First-principles data

Ca2ZnN2 (space group I4/mmm), -0.8% (001) biaxial strain; PBEsol; electron band mass 1.22 m₀
B1 CaO, uniaxial strain ∥ [111]: -0.8%; PBE; electron band mass 0.58 m₀ [expt.: unstrained CaO (phase not stated): electron mass = 0.68 m_e (700 to 800 K, polaron, Hall mobility)]
half-Heusler HfPtGe (space group F-43m); PBEsol; electron band mass 1.01 m₀
GaAlP2 (space group P-4m2), -2% biaxial strain in the (001) plane; LDA+SOC; electron band mass 0.44 m₀
BeZnS2 (space group P-4m2); PBEsol; electron band mass 0.40 m₀
vacancy-ordered double perovskite Cs2SnCl6 (space group Fm-3m), +1% biaxial strain in the (001) plane, other dimensions held; PBEsol; electron band mass 0.57 m₀
Na4H3Cl (space group Pm-3m); PBEsol; electron band mass 0.48 m₀
MgGeN2 (space group R3m); PBEsol (remark: doubtful: the gap is so narrow that the bands may be inverted); electron band mass 0.10 m₀
AlBN2 (space group R3m), +3% biaxial strain in the (0001) plane; PBEsol; electron band mass 0.40 m₀
rock-salt BaSe, under 6 GPa pressure; LDA; electron band mass 0.34 m₀
3R-CuRhO2; r²SCAN; electron band mass 0.56 m₀
ordered K1.75Na0.25S (space group P-43m); PBEsol; electron band mass 0.35 m₀
tetragonal PbTiO3; GLLB-SC (remark: doubtful); electron band mass 1.06 m₀
zinc-blende InP, +2% (111) biaxial strain; PBEsol (remark: doubtful: the gap is so narrow that the bands may be inverted); electron band mass 0.03 m₀ [expt.: unstrained InP (F-43m): electron mass = 0.077 m_e (at Γ)]
MgZnSe2 (space group P3m1); PW91; electron band mass 0.13 m₀
α-alane (AlH3), under 10 GPa pressure; PBE; electron band mass 0.34 m₀